Within ωB97X-D3(BJ), gaseous BMe2(SiMe3) (name: dimethyl(trimethylsilyl)borane) is found to have a Hirshfeld charge of the boron atom of 0.10 e, a Hirshfeld charge per methyl ligand of -0.06 e and a sum of Hirshfeld atomic charges over the trimethylsilyl ligand of 0.01 e.